Calculated properties

With ωB97M-V/SMD//B3LYP-D4, we obtain for the third activated complex of the reaction in which an aqueous HF2⁻ ion breaks the yttrium–oxygen bond of the Y2O3 model compound YF2(H2O)-OY(OH)2(H2O) (3 further explicit waters, etchant at 1 mol/L, a path on which the metal first binds the new group; at this point: Y-O breaks) a bond order (Wiberg) of the Y–O linkage to the departing fragment of 0.10.